- SnMn3C in Pm-3m, cubic, point defect N_C, 1 in 7: r2SCAN density of states within about 0.4 eV of the Fermi energy 0.553 states/eV per atom, spin polarization around the Fermi energy -34.71 %, net μ_spin per cell 76.79 μB, highest spin moment of any atom 3.502 μB
- Al11Co in P-3m1, trigonal, neutral point defect Al_Co, 48-atom cell, Co-rich: PET-OMat-S (machine-learned potential) E_form 0.86 eV
- Mo2Sc2BC2 in P1, triclinic: PET-OMAD-S (machine-learned potential) volume per atom 13.0 Å³ per atom
- Au4Ti(100) surface in I4/m, tetragonal, 6.5 Å film: r2SCAN avg. NN distance rNN 2.746 Å, z_max − z_min of the slab's atomic positions 5.587 Å, min. internuclear distance 2.729 Å
- Ba2ScO4 in I4/mmm, (001) surface, 13.2 Å film: PBEsol work function Φ 4.29 eV
- MgYSn2 in I4/mmm, (100) surface, 4.5 Å film: SCAN+rVV10 work function Φ 3.30 eV
- AlIn4N3P2(11-20) surface in R3m, rhombohedral, 7.3 Å film: PBEsol ionization energy 5.14 eV
- Sn3Ir2(010) surface in C2/c, monoclinic, 9.0 Å film: LDA density of states within about 0.2 eV of the Fermi energy 0.341 states/eV per atom